Simulation summary

| Crystal | Case | Method | Remark | Relative enthalpy at 298 K (vs. separated reactants) [kJ mol⁻¹] |
|---|---|---|---|---|
| reactant complex for gas-phase abstraction from IrH(CO)4 by OH to give Ir(CO)4 and H2O | doublet | PBE0-D3(BJ)//ωB97X-D3(BJ) | not checked against measurements; strong spin-orbit coupling is left out | -39.8 |
| intermediate of the gas-phase oxidative addition Rh(C2H4)Cp + SiH2Cl2 → Rh(SiH2Cl)(C2H4)CpCl | singlet, with both the old and the new bonds, off the path | ωB97M-V//ωB97X-D3(BJ) | not checked against measurements | -64.4 |
| the reactant complex of the gas-phase abstraction IrH(CO)4 + CH3 → Ir(CO)4 + CH4 | doublet | ωB97M-V//ωB97X-D3(BJ) | not checked against measurements; strong spin-orbit coupling is left out | -0.7 |
| the product complex of the gas-phase ligand exchange MoF5 + Al(CH3)3 → Mo(CH3)F4 + Al(CH3)2F | doublet | PBE0-D3(BJ)//ωB97X-D3(BJ) (ωB97X-V for some structures) | not checked against measurements | -226.0 |
| reactant complex for gas-phase abstraction from Al(C2H5)3 by OH to give Al(C2H4)(C2H5)2 and H2O | doublet | PW6B95-D3(BJ)//ωB97X-D3(BJ) | not checked against measurements | -263.2 |
| the reactant complex of the gas-phase ligand exchange PtF6 + AlH3 → PtHF5 + AlH2F | triplet | PW6B95-D3(BJ)//ωB97X-D3(BJ) | not checked against measurements; strong spin-orbit coupling is left out | -336.6 |
| reactant complex (RC) of the protolysis TaCl5(g) + N2H4(g) → Ta(NH2NH)Cl4(g) + HCl(g) | singlet | PBE0-D3(BJ)//ωB97X-D3(BJ) | not checked against measurements | -123.2 |
| the reactant complex of the gas-phase reaction Ru(tmm)(CO)2 + C6H5OH → RuH(OC6H5)(tmm)(CO)2 | singlet; second reactant: a molecular model of a phenolic hydroxyl; surface modeled: an oxidised carbon mask, or a resist; tmm: trimethylenemethane | ωB97M-V//ωB97X-D3(BJ) | not checked against measurements | -84.1 |